Calculated properties

baddeleyite-type HfO2, hydrogen–titanium defect pair (H_i–Ti_Hf), net spin 0 μB at charge -1 and 1 μB at charge -2, in a metastable form at charge -1; HISS (remark: one charge is never the lowest (negative U); the pair isn't bound at some charges); mass-weighted displacement ΔQ between the charge states (-1/-2): 1.75 amu^½ Å; largest displacement of an atom between the charge states (-1/-2): 0.14 Å
reaction Co(Me-amd)2* → Co(CH3NC(CH2)NCH3)(Me-amd)* + H* on Si-terminated CoSi2(111) precovered with 6.1 Co per nm², 1.49 nm² cell, Me-amd: N,N'-dimethylacetamidinate; RPBE//rev-vdW-DF2 (remark: the program warned about an electronic state; the clean surface was searched harder than the layer; it binds differently on the clean surface); energy of the transition state less that on the clean surface, both relative to the gas: 0.25 eV
HCO adsorbed on Rh(111) precovered with 1.9 (Cp) per nm², 1.57 nm² cell; r2SCAN+rVV10//rev-vdW-DF2 (remark: the same calculation in rev-vdW-DF2 missed its lab check on clean surfaces; the slab's lower magnetic state isn't used); formation energy (against CH4(g), H2O(g) and H2(g)): 1.23 eV
boron-doped TiO2 in the rutile phase (3 B replacing Ti, 1 B interstitial, 12-f.u. cell), lowest arrangement found, stress-free, space group P1, the ideal rutile cell's axes a ≤ b; LDA (remark: the same calculation in r2SCAN+rVV10 missed its lab check; the rutile cell is partly reconstructed; the rutile cell can't hold a distortion that may lower it; the cell is polar, so this may be a frozen ferroelectric's response; undoped rutile TiO2 comes out much too soft); soft-mode frequency along a: 124 cm-1; soft-mode frequency along b: 140 cm-1; soft-mode frequency along c: 327 cm-1; soft-mode share of the ionic permittivity along a: 0.26; soft-mode share of the ionic permittivity along b: 0.20; soft-mode share of the ionic permittivity along c: 0.13
SiO2 on GaN(1-100), O atom (bonded to 1 H at 0.97 Å, 1 Si at 1.71 Å and 1 Ga at 2.00 Å; 1.7 Å from the defect's centre; 0.9 Å into the amorphous SiO2 from the interface) at a Ga dangling bond (backed by three N) with added H (charge +2; 0.3 Å into the amorphous SiO2 from the interface) in a stack; HSE06 ΔSCF (remark: atoms' shifts narrowly missed their lab check; one small model of the interface; the passivant doesn't stay bonded at the defect; a bond of the stack has broken; the defect has rebonded away from its first site); core-level O 1s binding-energy shift (relative to the mean line inside the amorphous SiO2 without the defect): 3.17 eV
gaseous IrOBr3, name: tribromooxoiridium; G0W0@ωB97X-D3(BJ)//ωB97X-D3(BJ) (remark: not checked against measurements); binding energy of occupied level 1 (counted from the highest, with levels of like energy grouped): 9.6 eV; binding energy of occupied level 2 (counted from the highest, with levels of like energy grouped): 10.8 eV; binding energy of occupied level 3 (counted from the highest, with levels of like energy grouped): 11.0 eV; binding energy of occupied level 4 (counted from the highest, with levels of like energy grouped): 12.2 eV; binding energy of occupied level 5 (counted from the highest, with levels of like energy grouped): 12.5 eV; binding energy of occupied level 6 (counted from the highest, with levels of like energy grouped): 13.7 eV
the reaction Ni(EtCp)2(g) + SiCl4(g) + H2(g) → NiSi(s) + 2 cyclo[C(CHCH3)CHCHCHCH](g) + 4 HCl(g); ωB97M(2) with measured sublimation enthalpies and rev-vdW-DF2's formation energy of the solid (remark: the same calculation in ωB97M-V missed its lab check); reaction enthalpy at 298 K: 4.42 eV
reaction Ni(CO)* → Ni* + CO* on Ni-terminated δ-Ni2Si(100) (axes b < a < c) precovered with 5.7 CO per nm², 1.05 nm² cell; harmonic transition-state theory on optB88-vdW//rev-vdW-DF2 (remark: the same calculation in rev-vdW-DF2 missed its lab check on clean surfaces' barriers; the surface itself rearranges; no saddle, and the path may rise further; may be too fast, as any rise to the separated fragments isn't counted); log10 of the forward rate constant in s⁻¹ (200 °C): 3.3; log10 of the forward rate constant in s⁻¹ (300 °C): 4.8; log10 of the forward rate constant in s⁻¹ (400 °C): 5.9
amorphous In-Ga oxide (In:Ga = 1:5), O atom (bonded to 3 Ga; 3.24 Å from the defect) at an O vacancy (charge 0; the missing O was bonded to 1 In and 2 Ga; nearest metals Ga at 1.5 Å, In at 1.8 Å, Ga at 2.3 Å, Ga at 3.2 Å and Ga at 3.4 Å); r2SCAN (remark: such values missed their lab check; a learned potential made the glass); quadrupole coupling C_Q of ¹⁷O: 4.73 MHz; field-gradient asymmetry η: 0.59
HF-driven aqueous cleavage of the Si-N bond in the Si-rich SiN_x model cluster Si(SiH3)3-NHSiH3, 3 further explicit waters, etchant at 1 mol/L, associative path; ωB97M-V/C-PCM//B3LYP-D4 (remark: this method missed its lab check; no saddle was found, so a constrained structure stands in for it); Gibbs energy of the second transition state relative to the separated reactants (Si-N breaks, 25 °C): 18.5 kJ/mol
reaction Ni(tmeda)Cl* + Al(CH3)3Cl* → Ni(tmeda)(CH3)Cl* + Al(CH3)2Cl* on Al-terminated Ni2Al3(10-11), tmeda: tetramethylethylenediamine; rev-vdW-DF2; Al-C distance in the transition state (breaking bond): 2.92 Å; Ni-C distance in the transition state (forming bond): 2.84 Å; magnitude of the transition state's imaginary frequency (rigid slab): 52 cm-1; net Bader charge on the adsorbate in the transition state: -2.99 e; zero-point correction to the forward barrier: -0.03 eV
single In adatom at an A step (with a square microfacet) of Pd(111); PBEsol; distance to the nearest Pd atom (at the step's foot): 2.68 Å; Bader charge (at the step's foot): 0.60 e; magnitude of its Hirshfeld spin moment (at the step's foot): 0.00 μB
hydrogen-passivated Si0.5Ge0.5(100)-2×1 surface with a single H bonded to every dimer atom, etch step (*Si)Ge(OH)3 + H2O(g) + H2O(g) → *SiH + Ge(OH)4(g) + H2O(g) (H2O breaking the last Ge-Si back bond, with a second H2O as the proton's relay; once the site has reacted with 2 H2O), at the Ge that starts bonded to O at 1.78, O at 1.79, O at 1.80 and Si at 2.39 Å, whose 2.39 Å bond breaks, 1.22 nm² cell; transition-state theory on r2SCAN+rVV10 (remark: this method missed its lab check on barriers; a lower path may exist; one random arrangement of the alloy); log10 of the rate constant of crossing the barrier in s⁻¹ (from the adsorbed state, 25 °C): -20.2; log10 of the rate constant of crossing the barrier in s⁻¹ (from the adsorbed state, 250 °C): -6.3; log10 of the rate constant of crossing the barrier in s⁻¹ (from the adsorbed state, 600 °C): 1.0
amorphous mixed oxide of indium, gallium and zinc in the atomic proportions 1:2:1, O atom (bonded to 1 In, 1 Ga and 2 Zn; 2.81 Å from the defect) at an O vacancy holding one H (charge +1; as H on metal; the missing O was bonded to 2 In and 1 Ga; nearest metals Ga at 1.9 Å, In at 2.3 Å, In at 2.3 Å, Zn at 3.0 Å and In at 3.7 Å); r2SCAN (remark: such values missed their lab check; a learned potential made the glass); quadrupole coupling C_Q of ¹⁷O: 3.96 MHz; field-gradient asymmetry η: 0.79
C(110):H diamond, neutral As atom on C's site, 1.07 nm² cell; r2SCAN+rVV10 (remark: this method missed its lab check; a carrier lies partly on the slab's underside; its electronic state is in doubt); segregation energy from the fifth atomic layer to the second atomic layer (negative if favourable): -0.99 eV; segregation energy from the fifth atomic layer to the third atomic layer (negative if favourable): -0.26 eV; segregation energy from the fifth atomic layer to the fourth atomic layer (negative if favourable): -0.05 eV; segregation energy from the fifth atomic layer to the top atomic layer, with that site's H gone to the gas as ½ H2 (negative if favourable): -5.47 eV
bixbyite In2O3 (space group Ia-3, #206), magnesium–gallium defect pair (Mg_In–Ga_In), charge 0, spin 1/2, on the In site with 6 O at a mean 2.18 Å and the In site with 6 O at a mean 2.19 Å, about C1 symmetry, nucleus: In with 6 O at 2.13 to 2.29 Å, 4.7 Å from the atom with the most spin; PBEsol on HSE06 geometries (remark: a lower, rearranged state exists; the isotropic part lacks core polarization); isotropic ¹¹⁵In hyperfine coupling a: -79.6 MHz; axial ¹¹⁵In hyperfine coupling b (A∥ = a + 2b): 4.40 MHz
a single Ti adatom at a close-packed step of V(110); transition-state theory on r2SCAN+rVV10 with PBEsol's prefactor (remark: this method missed its lab check on barriers; the prefactor is assumed, and may be tenfold off); rate per path of descending the step by exchange (25 °C): 0.22 s⁻¹; rate per path of descending the step by exchange (100 °C): 100 s⁻¹; rate per path of descending the step by exchange (250 °C): 110000 s⁻¹; rate per path of descending the step by exchange (400 °C): 5.1e+06 s⁻¹
bare α-Al2O3(1-102), surface Al atom (bonded to 5 O, and to Br of the adsorbate; 0.1 Å below the adsorbate-free surface's top heavy atom) beside reacted HBr (split into Br (on Al) and H (on O)), coverage 0.82 per nm²; r2SCAN+rVV10 (remark: other products may be lower); shortest bond length Al-O: 1.78 Å; longest bond length Al-O: 2.17 Å; bond length Al-Br (to the adsorbate): 2.41 Å
perovskite (BaTiO3)_8 containing 1 Ba-site Sr and 1 Ti-site Hf, one quasi-random cell, stress-free, space group R3m, pseudocubic axes a ≤ b ≤ c, single domain at 0 K and fixed strain; r2SCAN+rVV10 with PBEsol's Born charges and ε∞ (remark: this method missed its lab check; the cell is polar, so this may be a frozen ferroelectric's response); lowest principal static permittivity: 31.3; middle principal static permittivity: 50.0; highest principal static permittivity: 50.0
monoclinic ZrO2 (space group P2_1/c, #14), baddeleyite structure, axes a < b < c, β = 99°, in shear on (110) along [00-1], other stresses relaxed; PBEsol; true shear stress (at 12.2% shear strain): 7.00 GPa
4-hydroxypent-3-en-2-one (acetylacetone enol) adsorbed on the bare IrO2 (110) facet, coverage 0.83 per nm², intact; r2SCAN+rVV10 (remark: the thin slab distorts; at best metastable, as a reacted form is lower in r2SCAN+rVV10); shortest bond from adsorbate C to surface Ir: 2.08 Å; shortest bond from adsorbate O to surface Ir: 2.05 Å; shortest bond from adsorbate C to surface O: 1.46 Å; shortest hydrogen bond (O-H···O, from the adsorbate's H to the acceptor): 1.77 Å
SiHCl3 adsorbed on Si-terminated MnP-type RhSi(011) (axes b < a < c) precovered with 3.8 PF3 per nm², 1.58 nm² cell; optB88-vdW//rev-vdW-DF2 (remark: the same calculation in rev-vdW-DF2 missed its lab check on clean surfaces; it binds differently on the clean surface); change in adsorption energy from the clean surface (positive if weaker): 0.01 eV
4H-SiC, titanium–beryllium defect pair (Ti_Si–Be_Si), 4H polytype, charge 0, spin 1, on the hexagonal site of Si and the quasi-cubic site of Si, about Cs symmetry, nucleus: Ti with 4 C at 1.99 to 2.06 Å, part of the defect, 4.33 Å from the atom with the most spin; PBEsol on HSE06 geometries (remark: transition-metal guests' couplings missed their lab check; much of the isotropic part may be the PAW potential's error; the orbital term is left out, and may be large); isotropic ⁴⁷Ti hyperfine coupling a: -1.14 MHz
rhombohedral Bi2Se3 (space group R-3m, #166), interstitial nitrogen; DD-RSH-CAM (remark: a lower state may be missing; a charge may not be stable; a further charge may be stable; this method missed its lab check); highest stable charge: 3 e; lowest stable charge: -1 e